DFT results

| Formula | System | Method | Remark | log10(rate/s⁻¹) per free site, from the gas at 1 Torr and 25 °C | log10(rate/s⁻¹) per free site, from the gas at 1 Torr and 250 °C | log10(rate/s⁻¹) per free site, from the gas at 1 Torr and 600 °C | log10 of the rate coefficient in s⁻¹ for crossing the activation barrier from the adsorbed state, 25 °C | log10 of the rate coefficient in s⁻¹ for crossing the activation barrier from the adsorbed state, 250 °C | log10 of the rate coefficient in s⁻¹ for crossing the activation barrier from the adsorbed state, 600 °C |
|---|---|---|---|---|---|---|---|---|---|
| amorphous SiO₂ with an OH coverage of 4.1 nm⁻² | etch step (*O)3Si(OH) + HCl(g) → (*O)2SiCl(OH) + *OH (HCl breaking the Si-O back bond), initial d(Si–O) = 1.60, 1.63, 1.64, 1.64 Å at one Si site, 1.45 nm² supercell | transition-state theory on rev-vdW-DF2//r2SCAN+rVV10 | r2SCAN+rVV10 missed its lab check on barriers; one patch of a glass that a learned potential made; one site of one small amorphous model; the surface is metastable, as it has a lower form | -16.0 | -8.1 | -3.9 | -11.4 | -1.5 | 3.7 |